Q: What does r2SCAN+rVV10 give for an O atom (bonded to 3 Ir of the surface) of reacted O3 (split into O2 (on Ir) and O (on Ir)) on Ir(111) with one fcc-bound O atom per four top-layer Ir atoms (2×2 periodicity) (coverage 0.98 per nm²) (remark: other products may be lower)?
A: The distance from O to the nearest surface Ir atom is 2.01 Å, the longest O–Ir(surf) bond length is 2.05 Å and the height h above the top non-H atom of the adsorbate-free slab is 0.1 Å.